Crystal	Symmetry	Case	Functional	Result
Sr$_3$CaO$_4$	Cmmm	P at the O position (next to 2 Ca and 4 Sr), sublattice concentration 1/16	PBE0	net spin magnetic moment per cell 1 μ_B; largest single-site spin moment (m$_{max}$) 0.580 μ_B
LaIrAl	P$\bar{6}$2m	(10$\bar{1}$0) face, thickness t = 18.3 Å	vdW-DF-C09	work function 2.05 eV
Zn$_2$Cd$_2$S$_3$Se	Pmm2	-	LDA	formation energy -0.68 eV/atom
Sc$_5$Pd$_4$Zn	P4/mmm	(110) face, thickness t = 9.2 Å	PBEsol	surface energy σ 1.35 J m⁻²
Ra$_2$ScWO$_6$	Fm$\bar{3}$m	Nb at the W position, sublattice concentration 1/4	HSE06	density of states within about 0.4 eV of the Fermi energy 0.227 states/eV per atom
Ba2SrRu3O9	R-3m	-	PBEsol	formation energy -1.93 eV/atom
La$_2$AgBi	P4/mmm	Cu at the Ag position, sublattice concentration 1/8	r2SCAN+SOC	substitutional energy 0.55 eV
Hf3Ni4Ge2Si2	C2/m	In substituting for Si, 1 in 6	PET-OMat-S (machine-learned potential)	substitutional energy 2.06 eV